Formula	Case	Theory	Barrier ZPE correction (referenced to the adsorbed initial state) [eV]	Vibrational zero-point correction to the saddle-point energy relative to the infinitely separated reactants [eV]	ZPE correction to the reactant adsorption energy [eV]	Vibrational zero-point energy of the separated products relative to that of the separated reactants [eV]
α-cristobalite SiO2(101) with 4.9 single silanols per nm²	etch step (*NH)SiF(CH3)2 + H2O(g) → *NH2 + SiF(CH3)2(OH)(g) (H2O breaking the last Si-N back bond), 1.63 nm² cell	r2SCAN+rVV10	-0.11	0.01	0.12	0.05